Simulation summary

4H-SiC, C_Si-P_Si complex, 4H polytype, charge 0, spin 1/2, on the quasi-cubic site of Si and the quasi-cubic site of Si, about C1 symmetry by DD-PBE0 on HSE06 geometries (remark: this charge is never the stable one) → sum of C atomic spin populations 0.73 electrons, sum of P atomic spin populations 0.01 electrons, sum of Si atomic spin populations 0.27 electrons
C in Fd-3m, In_C, charge 0, spin 1/2, about C3v symmetry by HSE06 → sum of C atomic spin populations 0.92 electrons, sum of In atomic spin populations 0.08 electrons
HfZrO4 in Pc, C on O's site next to W on Hf's site, polar orthorhombic phase, Hf and Zr in alternate (001) planes, charge -1, spin 1/2, on the O site with 1 Hf and 2 Zr at a mean 2.11 Å, about C1 symmetry by DD-PBE0 on HSE06 geometries → sum of C atomic spin populations -0.06 electrons, sum of Hf atomic spin populations 0.01 electrons, sum of O atomic spin populations 0.21 electrons, sum of W atomic spin populations 0.81 electrons, sum of Zr atomic spin populations 0.03 electrons
monoclinic ZrO2 in P21/c, C on O's site next to Cl on O's site, charge -2, spin 1/2, on the O site with 4 Zr at a mean 2.21 Å and the O site with 3 Zr at a mean 2.09 Å, about C1 symmetry by PBEsol on HSE06 geometries → sum of C atomic spin populations 0.00 electrons, sum of Cl atomic spin populations 0.01 electrons, sum of O atomic spin populations 0.30 electrons, sum of Zr atomic spin populations 0.68 electrons